Relaxed structures from a DFT study of these cases:
- an As vacancy with added 2 H near the interface of Al2O3 on As-terminated In0.5Ga0.5As(001)
- an As vacancy near the interface of Al2O3 on As-terminated In0.5Ga0.5As(001)

They can include metastable forms and reference structures, such as a clean host or a free molecule. Learned potentials proposed many of the starting structures, and made any amorphous part.

A periodic cell (Al58As55Ga24H6In24O81, net moment 1 μB), relaxed in r2SCAN:
248
Lattice="11.849 0 0 0 11.7451 0 -0.5169 -0.4714 31.2563" pbc="T T T"
As 0.914 0.752 0.223
As 7.936 2.071 0.228
As 4.145 4.737 0.222
As 8.11 7.76 0.251
As 10.675 4.904 0.413
H 5.259 5.761 0.384
As 0.701 6.567 0.509
As 3.462 9.384 0.644
As 9.595 9.722 0.634
In 11.811 2.797 1.552
In 5.79 8.753 1.559
Ga 2.647 11.507 1.606
Ga 8.524 0.034 1.748
In 5.729 2.976 1.697
Ga 2.637 5.764 1.917
Ga 9.009 5.988 1.867
In 11.693 8.667 1.897
As 4.101 1.349 3.017
As 10.085 1.434 3.1
As 7.396 4.461 3.114
As 4.191 7.239 3.196
As 7.247 10.216 3.208
As 1.418 4.162 3.293
As 1.398 10.188 3.317
As 10.137 7.337 3.521
In 5.656 -0.03 4.645
Ga 8.697 2.88 4.579
In 11.589 -0.058 4.674
Ga 2.846 2.781 4.68
In 5.725 5.768 4.701
Ga 2.813 8.694 4.687
In 11.725 5.693 4.78
Ga 8.652 8.81 4.771
As 1.409 1.373 6.134
As 7.32 1.422 6.079
As 4.163 4.265 6.166
As 10.021 4.287 6.162
As 1.452 7.243 6.171
As 7.283 7.295 6.165
As 4.125 10.213 6.153
As 10.033 10.25 6.202
Ga 2.752 -0.08 7.616
Ga 8.665 -0.019 7.609
In 5.761 2.836 7.646
In 11.669 2.853 7.625
Ga 2.794 5.769 7.612
Ga 8.672 5.822 7.598
In 11.665 8.728 7.612
In 5.721 8.77 7.662
As 4.125 1.382 9.092
As 10.044 1.404 9.083
As 1.401 4.356 9.091
As 7.317 4.37 9.085
As 4.123 7.25 9.079
As 10.033 7.284 9.076
As 1.395 10.218 9.084
As 7.329 10.262 9.101
Ga 2.77 2.88 10.538
Ga 8.691 2.902 10.519
Ga 2.757 8.725 10.52
In 11.643 -0.061 10.559
In 5.729 -0.047 10.601
In 5.699 5.804 10.582
In 11.618 5.816 10.558
Ga 8.699 8.788 10.564
As 1.38 1.45 11.996
As 7.311 1.505 12.018
As 10.055 4.3 12.02
As 1.326 7.349 11.995
As 7.3 7.309 11.999
As 4.163 10.134 11.992
As 4.11 4.324 12.063
As 10.071 10.248 12.069
Ga 2.784 -0.082 13.321
Ga 2.659 5.844 13.393
Ga 8.655 5.799 13.393
Ga 8.729 0.088 13.455
In -0.197 2.878 13.566
In 5.749 2.912 13.605
In 5.762 8.742 13.584
In -0.177 8.815 13.61
As 4.08 1.304 14.85
As 4.002 7.231 14.893
As 9.962 7.225 14.88
As 7.416 10.356 14.894
As 1.36 4.453 14.975
As 7.317 4.508 15.04
As 1.468 10.413 14.962
As 10.102 1.421 15.1
Ga 2.685 2.79 16.243
Ga 2.864 8.898 16.321
Ga 8.787 8.855 16.335
In 5.628 -0.151 16.395
Ga 8.697 2.997 16.428
In 5.48 5.795 16.513
In 11.513 5.841 16.472
In -0.125 -0.064 16.735
H 1.558 1.983 17.038
As 0.771 7.997 17.518
As 6.584 8.001 17.507
As 4.541 3.582 17.612
H 8.441 0.388 17.696
As 7.33 1.422 17.74
As 4.713 9.621 17.919
As 10.663 9.483 17.964
As 10.04 4.473 18.227
H 1.99 0.11 18.723
H 1.107 7.691 18.964
Al 3.04 3.907 19.359
O 9.603 -0.288 19.716
O 1.433 4.603 19.726
Al -0.109 3.642 19.822
O 6.912 5.837 19.79
O 0.059 1.843 19.857
Al 6.942 7.782 19.893
Al 8.672 5.655 19.951
Al 1.632 0.881 20.056
Al 7.463 1.701 20.174
O 6.965 9.541 20.209
O 4.504 0.267 20.345
O 2.786 2.361 20.336
O 8.794 7.426 20.385
Al 10.429 0.999 20.452
O 9.15 2.281 20.49
O 3.839 5.09 20.529
Al 8.34 10.618 20.499
Al 5.624 10.736 20.587
O 6.06 2.722 20.69
Al 4.461 1.883 20.759
Al 5.494 5.679 20.829
O 7.124 0.113 20.903
Al 2.149 5.777 21.002
O 5.467 7.443 21.061
O 1.159 -0.109 21.407
O 2.649 7.453 21.389
O 11.201 3.742 21.563
O 8.786 4.903 21.586
O 0.39 6.327 21.568
Al 9.865 8.196 21.639
O -0.284 8.838 21.833
O 9.153 9.826 21.859
Al 9.35 3.254 21.99
Al 4.162 8.246 21.994
O 4.747 9.96 22.007
O 10.506 0.704 22.247
Al 6.157 3.273 22.432
O 6.258 5.07 22.365
Al 1.097 7.787 22.367
Al 0.666 10.342 22.395
O 4.34 2.633 22.46
O 2.004 4.742 22.492
O 7.788 2.505 22.61
Al 0.19 4.926 22.596
Al 2.742 3.251 22.928
Al 7.94 5.841 22.893
O 9.298 7.113 22.969
O 1.95 9.33 23.028
Al 9.743 10.82 23.187
Al 11.44 1.805 23.298
O 1.262 2.425 23.356
Al 4.792 10.924 23.555
O 5.889 0.713 23.706
O 10.107 2.946 23.652
O 4.116 7.658 23.708
O 11.4 10.665 23.816
O 8.475 -0.023 23.989
Al 7.478 1.433 23.983
O 3.544 0.468 24.126
O 1.248 7.233 24.069
O 7.099 7.006 24.203
O 6.094 3.111 24.281
O -0.396 5.11 24.289
O 8.315 4.796 24.362
O 6.139 9.976 24.361
Al 4.651 1.878 24.456
O 9.056 9.387 24.515
Al 8.816 7.666 24.602
Al 2.594 8.505 24.552
O 3.262 3.273 24.676
Al 5.413 7.144 24.776
O 3.771 9.915 24.841
Al 9.962 4.242 24.876
Al 7.725 10.402 24.949
O -0.044 1.331 24.987
Al 6.685 4.574 25.09
Al 1.486 2.32 25.254
O 5.132 5.443 25.274
Al 0.817 6.031 25.302
Al -0.145 -0.354 25.39
Al 3.022 -0.355 25.67
O 7.897 1.622 25.78
Al 3.634 4.592 25.854
O 2.47 5.84 25.939
O 9.573 6.908 25.94
O 1.352 10.691 25.929
Al 5.326 9.808 25.98
O 2.46 1.248 26.29
O 4.951 1.914 26.267
O 0.956 3.625 26.261
O 5.342 8.049 26.308
O 2.237 8.381 26.311
O 9.861 3.406 26.427
O 10.309 -0.019 26.474
Al 9.526 1.614 26.582
O 7.115 10.224 26.586
O 6.821 4.038 26.741
Al 6.566 2.274 26.761
O 0.295 6.659 26.88
O 4.417 11.061 26.874
Al 10.588 7.491 27.227
O 11.145 9.195 27.25
Al 1.139 9.5 27.333
Al 3.498 1.987 27.548
O 3.518 3.807 27.471
Al 2.132 6.925 27.473
Al 1.092 3.615 27.998
Al 5.205 7.571 28.042
Al 10.621 10.765 27.984
O 3.834 6.472 28.232
Al 9.688 3.66 28.277
Al 6.756 4.796 28.34
O 8.405 8.417 28.35
Al 7.689 9.972 28.252
O 9.378 1.884 28.351
O 6.902 1.966 28.422
O 6.588 6.532 28.421
O 0.458 11.075 28.373
O 1.851 2.086 28.619
Al 4.748 11.167 28.643
O 11.339 4.053 28.696
O 1.67 5.248 28.709
O 1.77 8.393 28.654
O 9.048 11.068 28.716
O 8.464 4.862 28.751
O 10.339 6.71 28.824
O 4.694 9.106 28.779
O 4.456 1.288 28.905
Al 3.616 4.85 28.993
O 6.544 11.119 29.012
Al 8.439 6.819 29.091
Al 8.004 0.759 29.209
O 5.43 4.046 29.216
O 2.964 10.994 29.163
Al 1.541 0.413 29.345
Al -0.113 5.678 29.388
Al 3.049 9.234 29.58
Al 5.677 2.305 29.699
H 9.514 9.449 30.464

A periodic cell (Al58As55Ga24H6In24O81, charge -1), relaxed in r2SCAN:
248
Lattice="11.849 0 0 0 11.7451 0 -0.5169 -0.4714 31.2563" pbc="T T T"
As 0.942 0.748 0.216
As 7.955 2.078 0.23
As 4.146 4.721 0.224
As 8.118 7.739 0.248
As 10.637 4.821 0.389
H 5.253 5.741 0.447
As 0.651 6.494 0.471
As 3.473 9.362 0.628
As 9.597 9.704 0.637
In 11.798 2.751 1.566
In 5.792 8.718 1.557
Ga 2.647 11.47 1.606
Ga 8.52 0.005 1.742
In 5.726 2.933 1.681
Ga 2.606 5.719 1.898
Ga 9.002 5.934 1.853
In 11.689 8.601 1.876
As 4.103 1.303 3.021
As 10.078 1.38 3.12
As 7.382 4.411 3.122
As 4.171 7.19 3.188
As 7.249 10.172 3.215
As 1.407 4.117 3.301
As 1.385 10.128 3.307
As 10.13 7.281 3.514
Ga 8.681 2.822 4.59
Ga 2.836 2.722 4.681
In 5.699 5.709 4.7
Ga 2.796 8.633 4.687
In 11.576 11.608 4.684
In 5.647 11.654 4.652
In 11.706 5.637 4.787
Ga 8.642 8.741 4.773
As 1.408 1.295 6.14
As 7.312 1.348 6.097
As 4.156 4.191 6.18
As 10.014 4.218 6.175
As 1.442 7.173 6.183
As 7.274 7.218 6.173
As 4.118 10.14 6.158
As 10.024 10.165 6.219
Ga 8.652 -0.109 7.626
In 11.656 2.766 7.631
Ga 2.776 5.683 7.623
Ga 8.658 5.737 7.618
In 11.648 8.637 7.638
Ga 2.747 11.579 7.631
In 5.745 2.749 7.667
In 5.706 8.686 7.67
As 4.13 1.272 9.124
As 10.04 1.305 9.092
As 1.392 4.255 9.106
As 7.313 4.27 9.108
As 4.114 7.157 9.088
As 10.024 7.181 9.11
As 1.388 10.126 9.101
As 7.314 10.165 9.123
Ga 8.684 2.783 10.542
Ga 2.745 8.621 10.537
In 11.633 -0.16 10.584
Ga 2.753 2.761 10.556
In 5.683 5.703 10.595
In 11.605 5.692 10.593
Ga 8.679 8.687 10.594
In 5.73 -0.161 10.66
As 1.369 1.339 12.034
As 1.323 7.232 12.01
As 7.278 7.196 12.027
As 4.14 10.015 12.033
As 7.342 1.379 12.074
As 10.057 4.147 12.055
As 4.108 4.195 12.064
As 10.056 10.148 12.088
Ga 2.653 5.7 13.392
Ga 8.638 5.654 13.39
Ga 2.744 11.527 13.376
Ga 8.767 -0.027 13.554
In -0.223 2.713 13.65
In 5.731 2.775 13.623
In 5.732 8.613 13.634
In -0.194 8.702 13.611
As 9.942 7.089 14.839
As 4.083 1.161 14.884
As 3.995 7.031 14.924
As 7.387 10.247 14.923
As 1.353 4.334 14.994
As 1.388 10.298 15.002
As 7.343 4.325 15.06
As 10.174 1.225 15.263
Ga 2.62 2.601 16.234
Ga 8.733 8.679 16.298
Ga 2.834 8.765 16.265
In 5.653 -0.243 16.491
Ga 8.71 2.826 16.518
In 5.571 5.641 16.542
In 11.481 5.736 16.465
H 1.471 1.829 16.992
In -0.056 11.467 17.036
As 0.71 7.883 17.522
As 6.536 7.905 17.501
As 4.433 3.418 17.667
H 8.408 0.282 17.843
As 7.324 1.337 17.904
As 10.513 9.258 17.943
As 4.618 9.472 17.858
As 10 4.45 18.245
H 2.636 0.831 18.92
H 1.025 7.534 18.964
Al 1.178 0.457 19.426
Al 3.041 4.104 19.398
O 9.658 -0.266 19.707
O 1.407 4.703 19.697
O 0.051 1.88 19.785
Al -0.09 3.669 19.813
O 6.894 5.908 19.805
Al 4.556 1.986 19.869
Al 6.945 7.866 19.896
O 4.789 0.326 19.971
Al 8.649 5.704 19.951
O 6.98 9.645 20.129
O 3.842 5.381 20.397
O 8.765 7.478 20.398
Al 10.464 1.024 20.462
Al 7.486 1.776 20.466
O 9.209 2.325 20.48
Al 8.392 10.665 20.495
O 3.069 2.745 20.572
O 6.014 2.811 20.618
Al 5.731 10.861 20.674
Al 5.495 5.81 20.862
O 0.87 11.332 20.922
Al 2.152 5.911 21.001
O 7.224 0.132 21.088
O 5.509 7.575 21.109
O 2.638 7.578 21.43
O 11.242 3.755 21.569
O 8.799 4.954 21.579
O 0.425 6.354 21.608
Al 9.84 8.231 21.655
O -0.324 8.796 21.882
O 9.17 9.874 21.865
Al 9.373 3.311 21.966
Al 4.163 8.368 22.008
O 4.723 10.116 21.995
O 10.554 0.782 22.243
Al 2.776 3.108 22.33
Al 0.587 10.332 22.283
O 7.729 2.496 22.438
Al 6.07 3.32 22.39
O 2.098 4.741 22.389
O 6.261 5.133 22.363
Al 1.081 7.808 22.452
Al 0.306 4.911 22.591
O 4.435 2.753 22.716
Al 7.946 5.894 22.892
O 9.275 7.171 22.979
O 1.877 9.402 23.062
Al -0.36 1.922 23.243
O 1.34 2.459 23.181
Al 9.734 10.892 23.201
O 10.066 2.974 23.631
Al 4.781 11.033 23.587
O 4.128 7.754 23.711
O 5.883 0.757 23.797
O 11.416 10.76 23.772
O 8.464 0.077 23.962
Al 7.448 1.55 23.982
O 3.512 0.55 24.127
O 1.296 7.218 24.129
O 7.102 7.054 24.224
O 6.29 3.133 24.313
O -0.341 5.104 24.261
O 6.122 10.004 24.334
Al 4.601 2.021 24.412
O 8.368 4.872 24.352
O 9.035 9.478 24.504
Al 8.804 7.749 24.605
Al 2.584 8.573 24.567
O 3.242 3.324 24.791
Al 9.998 4.282 24.843
Al 5.41 7.195 24.779
O 3.76 9.996 24.842
O 0.069 1.479 24.923
Al 7.691 10.504 24.909
Al 6.744 4.647 25.09
Al 1.636 2.481 25.15
Al -0.074 -0.204 25.318
O 5.174 5.483 25.263
Al 0.904 5.921 25.361
Al 3.018 -0.258 25.67
O 7.932 1.659 25.803
Al 3.675 4.639 25.86
O 9.585 7.008 25.939
O 1.358 10.772 25.921
O 2.58 5.95 25.996
Al 5.314 9.867 25.964
O 1.006 3.813 26.187
O 2.445 1.331 26.31
O 4.964 2.004 26.265
O 5.337 8.109 26.313
O 2.249 8.477 26.329
O 10.391 0.098 26.428
O 9.899 3.472 26.41
Al 9.548 1.689 26.577
O 7.104 10.298 26.557
Al 6.587 2.349 26.729
O 6.867 4.114 26.746
O 0.339 6.672 26.901
O 4.419 11.13 26.87
Al 10.649 7.55 27.19
O 11.168 9.258 27.239
Al 1.153 9.59 27.328
Al 3.529 2.064 27.52
O 3.526 3.885 27.514
Al 2.189 7.022 27.476
Al 1.15 3.707 27.949
Al 10.649 10.847 27.925
Al 5.244 7.65 28.054
Al 7.692 10.064 28.216
O 9.407 1.966 28.35
Al 9.727 3.739 28.262
Al 6.792 4.856 28.342
O 3.87 6.571 28.299
O 6.921 2.057 28.409
O 6.62 6.592 28.408
O 8.365 8.508 28.388
O 0.477 11.143 28.368
O 1.843 2.169 28.615
O -0.467 4.149 28.643
Al 4.764 11.246 28.63
O 9.068 11.153 28.646
O 8.505 4.94 28.741
O 1.715 5.331 28.718
O 1.784 8.473 28.661
O 10.36 6.805 28.802
O 4.727 9.192 28.785
O 4.466 1.363 28.899
Al 3.643 4.93 29.011
O 6.564 11.215 28.99
Al 8.458 6.89 29.059
Al 8.025 0.84 29.172
O 5.465 4.128 29.24
O 2.987 11.066 29.181
Al 1.559 0.49 29.325
Al -0.055 5.78 29.295
Al 3.076 9.303 29.576
Al 5.693 2.376 29.681
H 9.491 9.454 30.462

A periodic cell (Al58As55Ga24H6In24O81, charge -1), relaxed in r2SCAN:
248
Lattice="11.849 0 0 0 11.7451 0 -0.5169 -0.4714 31.2563" pbc="T T T"
As 0.937 0.764 0.21
As 7.938 2.081 0.222
As 4.143 4.724 0.196
As 8.114 7.75 0.242
As 10.656 4.863 0.39
H 5.253 5.748 0.378
As 0.68 6.531 0.484
As 3.47 9.382 0.632
As 9.596 9.715 0.632
In 11.804 2.782 1.558
In 5.789 8.737 1.563
Ga 2.65 11.497 1.604
Ga 8.523 0.025 1.74
In 5.721 2.963 1.685
Ga 2.627 5.742 1.894
Ga 9.005 5.963 1.851
In 11.692 8.639 1.883
As 4.099 1.335 3.016
As 10.079 1.416 3.102
As 7.385 4.445 3.109
As 4.18 7.216 3.185
As 7.248 10.204 3.206
As 1.414 4.149 3.29
As 1.39 10.168 3.306
As 10.132 7.313 3.509
In 5.649 -0.051 4.649
Ga 8.686 2.862 4.582
Ga 2.836 2.761 4.681
In 5.711 5.746 4.702
Ga 2.802 8.672 4.684
In 11.58 11.66 4.677
In 11.715 5.674 4.784
Ga 8.646 8.784 4.769
As 1.398 1.35 6.133
As 7.31 1.402 6.084
As 4.153 4.24 6.171
As 10.012 4.264 6.164
As 1.442 7.223 6.174
As 7.272 7.273 6.163
As 4.114 10.189 6.152
As 10.024 10.221 6.205
Ga 2.737 -0.107 7.622
Ga 8.653 -0.046 7.618
In 11.655 2.826 7.635
Ga 2.779 5.741 7.622
Ga 8.66 5.797 7.605
In 11.652 8.701 7.629
In 5.745 2.807 7.662
In 5.708 8.744 7.669
As 4.106 1.348 9.103
As 10.032 1.374 9.091
As 1.384 4.328 9.102
As 7.304 4.345 9.091
As 4.111 7.222 9.085
As 10.018 7.253 9.087
As 1.385 10.19 9.097
As 7.312 10.237 9.11
Ga 8.672 2.87 10.533
Ga 2.743 8.688 10.543
In 5.704 -0.085 10.625
In 11.627 -0.093 10.58
Ga 2.747 2.843 10.557
In 5.683 5.776 10.598
In 11.6 5.786 10.584
Ga 8.685 8.763 10.58
As 1.366 1.412 12.02
As 7.285 1.476 12.025
As 10.035 4.263 12.038
As 1.308 7.319 12.018
As 7.278 7.285 12.015
As 4.148 10.088 12.021
As 4.088 4.296 12.073
As 10.049 10.218 12.085
Ga 2.746 -0.151 13.365
Ga 2.639 5.809 13.42
Ga 8.632 5.77 13.411
Ga 8.716 0.075 13.476
In 11.614 2.82 13.599
In 5.724 2.882 13.615
In 5.742 8.694 13.635
In -0.184 8.808 13.643
As 4.068 1.263 14.861
As 3.98 7.169 14.949
As 9.948 7.199 14.882
As 7.415 10.313 14.918
As 1.351 4.395 14.997
As 1.401 10.42 15.031
As 10.106 1.336 15.137
As 7.274 4.486 15.064
Ga 2.632 2.69 16.28
Ga 2.813 8.875 16.331
In 5.618 -0.194 16.405
Ga 8.69 2.946 16.38
Ga 8.787 8.808 16.384
In 11.503 5.814 16.465
In 5.444 5.725 16.612
In -0.041 0.048 16.996
H 1.451 1.855 16.986
As 6.53 7.979 17.521
As 0.742 7.951 17.552
H 8.444 0.359 17.685
As 7.333 1.392 17.733
As 4.476 3.447 17.703
As 4.663 9.608 17.945
As 10.632 9.43 17.996
As 10.019 4.466 18.224
H 2.239 0.436 18.798
H 1.104 7.588 18.98
Al 3.028 3.938 19.436
O 9.608 -0.261 19.719
O 1.427 4.638 19.745
Al -0.127 3.69 19.829
O 6.908 5.85 19.798
O 0.091 1.896 19.928
Al 8.668 5.671 19.947
Al 6.941 7.808 19.897
Al 1.66 0.963 20.158
Al 7.504 1.717 20.153
O 6.963 9.572 20.2
O 4.522 0.339 20.356
O 8.776 7.439 20.406
Al 10.452 1.014 20.451
O 9.181 2.301 20.491
O 3.848 5.14 20.55
Al 8.345 10.638 20.495
Al 5.621 10.778 20.564
Al 4.539 1.962 20.736
O 2.771 2.486 20.668
O 6.139 2.785 20.679
O 7.134 0.141 20.898
Al 5.51 5.71 20.853
Al 2.149 5.826 21.022
O 5.483 7.471 21.082
O 1.172 -0.117 21.414
O 2.654 7.497 21.406
O 11.192 3.803 21.565
O 8.788 4.92 21.584
O 0.404 6.36 21.589
Al 9.87 8.223 21.629
O -0.282 8.863 21.862
O 9.155 9.85 21.862
Al 9.375 3.28 21.988
Al 4.175 8.282 21.996
O 4.748 9.999 21.992
O 10.521 0.708 22.247
Al 6.223 3.306 22.437
O 6.283 5.104 22.387
Al 1.1 7.812 22.397
Al 0.666 10.357 22.419
O 4.46 2.646 22.483
O 2.02 4.747 22.481
O 7.83 2.515 22.618
Al 0.216 4.945 22.602
Al 2.746 3.175 22.69
Al 7.97 5.872 22.889
O 9.319 7.141 22.971
O 1.947 9.351 23.059
Al 9.755 10.841 23.192
Al 11.454 1.807 23.297
O 1.271 2.418 23.283
Al 4.814 10.952 23.545
O 5.918 0.719 23.74
O 10.132 2.954 23.651
O 4.134 7.69 23.708
O 11.411 10.702 23.837
O 8.494 0.001 23.999
Al 7.498 1.461 24
O 3.559 0.495 24.091
O 1.27 7.236 24.089
O 7.123 7.022 24.219
O 6.161 3.126 24.295
O -0.381 5.128 24.289
O 6.152 9.975 24.344
Al 4.663 1.923 24.406
O 8.354 4.825 24.357
O 9.069 9.411 24.515
O 3.254 3.282 24.59
Al 8.839 7.69 24.604
Al 2.614 8.521 24.559
Al 5.43 7.163 24.771
O 3.787 9.946 24.834
Al 9.989 4.249 24.868
Al 7.731 10.422 24.936
O 0.008 1.38 24.986
Al 6.718 4.613 25.079
Al 1.557 2.384 25.174
O 5.15 5.456 25.247
Al 0.858 6.001 25.313
Al -0.108 -0.298 25.398
Al 3.041 -0.313 25.646
O 7.922 1.643 25.796
Al 3.642 4.59 25.786
O 2.526 5.882 25.934
O 9.594 6.943 25.946
O 1.379 10.727 25.935
Al 5.335 9.832 25.967
O 4.961 1.959 26.238
O 1.009 3.698 26.199
O 2.48 1.293 26.254
O 5.352 8.072 26.302
O 2.262 8.418 26.316
O 9.891 3.428 26.429
O 10.346 0.025 26.479
Al 9.544 1.644 26.594
O 7.122 10.248 26.575
Al 6.577 2.314 26.74
O 6.851 4.077 26.731
O 0.331 6.666 26.884
O 4.434 11.098 26.858
Al 10.629 7.514 27.214
O 11.171 9.22 27.248
Al 1.164 9.535 27.332
O 3.532 3.836 27.434
Al 3.52 2.018 27.511
Al 2.174 6.959 27.462
Al 1.127 3.649 27.948
Al 5.23 7.604 28.037
Al 10.64 10.791 27.98
O 3.86 6.511 28.242
Al 7.699 10.009 28.241
Al 9.714 3.693 28.282
Al 6.779 4.828 28.328
O 9.394 1.92 28.363
O 6.912 2.004 28.406
O 6.612 6.562 28.406
O 8.408 8.456 28.364
O 0.477 11.101 28.372
O 1.861 2.115 28.583
Al 4.763 11.203 28.625
O -0.474 4.09 28.659
O 8.487 4.897 28.741
O 1.707 5.274 28.686
O 1.792 8.421 28.653
O 9.061 11.103 28.701
O 10.363 6.744 28.812
O 4.717 9.142 28.769
O 4.466 1.323 28.881
Al 3.64 4.873 28.962
O 6.557 11.159 28.998
Al 8.459 6.849 29.078
Al 8.014 0.796 29.197
O 5.443 4.082 29.196
O 2.985 11.023 29.157
Al 1.562 0.448 29.331
Al -0.068 5.716 29.341
Al 3.073 9.262 29.575
Al 5.685 2.339 29.683
H 9.508 9.45 30.461

A periodic cell (Al58As55Ga24H6In24O81, net moment 1 μB), relaxed in r2SCAN:
248
Lattice="11.849 0 0 0 11.7451 0 -0.5169 -0.4714 31.2563" pbc="T T T"
As 0.923 0.74 0.23
As 7.937 2.082 0.222
As 4.142 4.729 0.223
As 8.112 7.747 0.254
As 10.648 4.861 0.416
H 5.254 5.749 0.411
As 0.669 6.528 0.511
As 3.471 9.366 0.635
As 9.597 9.71 0.632
In 11.805 2.772 1.561
In 5.794 8.733 1.557
Ga 2.65 11.48 1.608
Ga 8.523 0.017 1.738
In 5.728 2.949 1.687
Ga 2.624 5.739 1.912
Ga 9.002 5.957 1.871
In 11.686 8.636 1.896
As 4.108 1.317 3.016
As 10.082 1.402 3.104
As 7.388 4.429 3.118
As 4.189 7.209 3.189
As 7.257 10.189 3.208
As 1.42 4.131 3.297
As 1.399 10.15 3.314
As 10.135 7.304 3.523
In 5.662 -0.066 4.643
Ga 8.694 2.843 4.58
Ga 2.85 2.741 4.676
In 5.718 5.733 4.698
Ga 2.814 8.654 4.683
In 11.589 11.644 4.67
In 11.724 5.659 4.779
Ga 8.653 8.773 4.773
As 1.42 1.321 6.129
As 7.329 1.374 6.085
As 4.136 10.165 6.148
As 4.171 4.216 6.168
As 10.029 4.242 6.161
As 1.462 7.197 6.173
As 7.29 7.246 6.165
As 10.045 10.2 6.206
Ga 8.678 -0.072 7.61
In 5.767 2.783 7.649
In 11.678 2.8 7.614
Ga 2.802 5.713 7.609
Ga 8.681 5.769 7.597
In 11.674 8.675 7.615
Ga 2.763 11.606 7.611
In 5.727 8.716 7.657
As 4.143 1.308 9.093
As 10.066 1.345 9.082
As 1.416 4.289 9.087
As 7.334 4.309 9.087
As 4.141 7.186 9.078
As 10.051 7.219 9.08
As 1.417 10.153 9.09
As 7.347 10.195 9.098
Ga 2.781 2.801 10.528
Ga 8.711 2.836 10.515
Ga 2.779 8.651 10.525
In 5.752 -0.123 10.601
In 11.667 -0.121 10.557
In 5.717 5.742 10.582
In 11.638 5.745 10.556
Ga 8.715 8.72 10.563
As 1.402 1.382 12.009
As 7.345 1.426 12.012
As 4.134 4.232 12.044
As 10.081 4.223 12.023
As 7.321 7.237 12.01
As 1.361 7.255 12.002
As 4.195 10.049 11.999
As 10.093 10.18 12.058
Ga 2.819 -0.162 13.315
Ga 2.688 5.723 13.389
Ga 8.684 5.723 13.392
Ga 8.762 0.013 13.458
In -0.187 2.797 13.584
In 5.766 2.82 13.583
In -0.158 8.734 13.58
In 5.785 8.656 13.61
As 4.143 1.195 14.857
As 4.046 7.071 14.896
As 9.997 7.151 14.867
As 1.501 10.308 14.926
As 7.453 10.289 14.897
As 1.387 4.353 15.005
As 7.376 4.364 15.03
As 10.127 1.331 15.132
Ga 2.648 2.588 16.213
Ga 2.914 8.792 16.256
Ga 8.844 8.794 16.317
In 5.711 -0.22 16.451
Ga 8.721 2.882 16.495
In 5.633 5.698 16.498
In 11.537 5.782 16.477
In -0.049 -0.148 16.712
H 1.497 1.73 16.933
As 0.812 7.938 17.499
As 6.635 7.942 17.477
As 4.438 3.485 17.65
As 4.705 9.497 17.842
H 8.448 0.325 17.863
As 7.36 1.379 17.893
As 10.711 9.431 17.952
As 10.029 4.472 18.238
H 1.989 0.102 18.755
H 1.156 7.631 18.944
Al 3.002 3.965 19.426
O 9.689 -0.293 19.742
Al 4.655 1.931 19.705
O 1.41 4.639 19.772
O 6.895 5.897 19.806
O 4.734 0.256 19.869
O 0.114 1.889 19.882
Al -0.127 3.674 19.852
Al 8.657 5.702 19.943
Al 6.947 7.842 19.881
Al 1.684 0.922 20.077
O 6.988 9.615 20.141
O 2.918 2.327 20.215
O 8.797 7.472 20.377
Al 10.501 1.007 20.473
Al 7.516 1.774 20.474
O 9.247 2.309 20.493
O 3.826 5.196 20.496
Al 8.39 10.65 20.503
O 5.996 2.758 20.605
Al 5.709 10.827 20.614
Al 5.479 5.766 20.85
O 7.197 0.122 21.035
Al 2.144 5.859 21.017
O 5.472 7.536 21.071
O 1.185 -0.072 21.416
O 2.641 7.536 21.391
O 11.199 3.801 21.592
O 8.776 4.945 21.572
O 0.39 6.381 21.588
Al 9.873 8.227 21.643
O -0.284 8.887 21.841
O 9.154 9.845 21.873
Al 9.37 3.315 21.975
Al 4.149 8.348 21.987
O 4.722 10.094 21.969
O 10.541 0.724 22.263
O 7.715 2.482 22.412
Al 6.025 3.289 22.362
O 6.241 5.098 22.353
Al 1.091 7.844 22.389
Al 0.656 10.396 22.412
O 2.029 4.811 22.494
Al 0.219 4.97 22.614
O 4.346 2.767 22.657
Al 7.929 5.879 22.883
Al 2.749 3.321 22.979
O 9.287 7.154 22.968
O 1.941 9.381 23.045
Al 9.727 10.842 23.214
Al 11.431 1.856 23.312
O 1.229 2.526 23.353
Al 4.774 11 23.566
O 5.877 0.746 23.707
O 10.04 2.957 23.65
O 4.115 7.728 23.692
O 11.39 10.693 23.838
O 8.458 0.048 23.963
Al 7.449 1.521 23.951
O 3.52 0.526 24.139
O 1.242 7.272 24.086
O 7.087 7.038 24.194
O 6.233 3.105 24.268
O 8.327 4.844 24.344
O -0.396 5.133 24.298
O 6.117 10.014 24.343
Al 4.636 1.952 24.391
O 9.023 9.45 24.507
Al 8.797 7.723 24.596
Al 2.587 8.557 24.565
O 3.164 3.333 24.758
Al 5.398 7.173 24.76
O 3.758 9.969 24.843
Al 9.957 4.272 24.875
Al 7.693 10.481 24.929
O -0.034 1.383 24.989
Al 6.697 4.61 25.069
O 5.123 5.458 25.238
Al 1.487 2.395 25.276
Al 0.811 6.064 25.324
Al -0.14 -0.301 25.397
Al 3.013 -0.294 25.678
O 7.896 1.645 25.779
Al 3.626 4.641 25.883
O 9.562 6.978 25.936
O 1.35 10.732 25.935
O 2.467 5.893 25.963
Al 5.312 9.844 25.969
O 4.931 1.996 26.231
O 2.432 1.29 26.321
O 0.914 3.679 26.295
O 5.327 8.079 26.294
O 2.236 8.429 26.324
O 9.849 3.445 26.428
O 10.313 0.031 26.476
Al 9.512 1.652 26.584
O 7.1 10.262 26.571
Al 6.556 2.319 26.73
O 6.82 4.088 26.728
O 0.284 6.705 26.895
O 4.417 11.111 26.868
Al 10.576 7.545 27.23
O 11.141 9.243 27.259
Al 1.135 9.548 27.34
Al 3.496 2.038 27.541
O 3.508 3.857 27.498
Al 2.129 6.974 27.487
Al 1.084 3.657 28.025
Al 5.204 7.612 28.033
Al 10.621 10.815 27.986
O 3.833 6.517 28.245
Al 7.682 10.014 28.235
Al 9.684 3.699 28.281
Al 6.756 4.836 28.329
O 9.373 1.923 28.356
O 6.894 2.01 28.398
O 6.586 6.572 28.409
O 8.392 8.458 28.352
O 0.459 11.123 28.377
O 1.846 2.135 28.647
Al 4.748 11.213 28.633
O 11.329 4.102 28.713
O 8.462 4.904 28.745
O 1.664 5.302 28.723
O 1.765 8.439 28.664
O 9.041 11.106 28.708
O 10.33 6.76 28.828
O 4.697 9.149 28.767
O 4.456 1.333 28.891
Al 3.616 4.896 29.01
O 6.541 11.164 29
Al 8.43 6.856 29.085
Al 7.993 0.799 29.19
O 5.436 4.093 29.221
O 2.972 11.033 29.174
Al 1.546 0.454 29.351
Al -0.112 5.734 29.372
Al 3.058 9.271 29.58
Al 5.679 2.348 29.683
H 9.514 9.434 30.461
